We ran r²SCAN on Ti$_{2}$InZn (P4/mmm, no. 123) and found that its formation energy is -0.23 eV atom⁻¹.
We ran HSE on Ni2GaAl (P4/mmm) (remark: doubtful: it includes the strain energy of another functional's geometry) and found that its formation energy is -0.58 eV atom⁻¹.
We ran r²SCAN on Nb2Mo3Al (R-3m) and found that its basal-plane ρ$_{e}$-ph at 300 K is 16.64 μΩ cm, its ρ$_{c}$ (phonon-limited, 300 K) is 19.06 μΩ cm, its electron-phonon coupling constant λ is 0.278 and its mean free path of electrons at 300 K is 8.498 nm.
We ran rigid-ion Morse (force field) on Sr$_{6}$SnO$_{8}$ (Fm-3m, no. 225) and found that its volume is 17.6 Å3/atom.
When Ta$_{2}$Nb$_{2}$AsN$_{3}$ (Pmm2, no. 25) (biaxially strained by +0.8% in the (001) plane) is calculated with GGA-PBEsol, the volume is 12.3 Å3/atom.
We ran WC on Mg$_{2}$ScSn (P4/mmm, no. 123) (biaxially strained by -1.2% in the (001) plane) and found that its minimum optical phonon frequency ω$_{min}$ at the Γ point (imaginary modes negative) is 142.4 cm^-1.
When Nb$_{2}$TiMo (Cmm2, no. 35) (in the Nb$_{2}$WMo lattice) is calculated with GGA-PBEsol, the electronic density of states near the Fermi level (within about 0.2 eV) is 1.290 states/eV per atom, the average electron speed at the Fermi level is 3.460 10⁵ m/s, the directionally averaged bare plasma frequency is 6.111 eV and the directionally averaged resistivity–mean free path product is 6.182 10⁻¹⁶ Ω m².
We ran MACE-MPA-0 (machine-learned potential) on LaTiNi$_{2}$ (Amm2, no. 38) (remark: doubtful: it relaxed to a cell whose proportions differ from the given one's by over 8%; without LO-TO splitting) and found that its highest phonon wavenumber at q = 0 (without LO–TO splitting) is 190 cm^-1.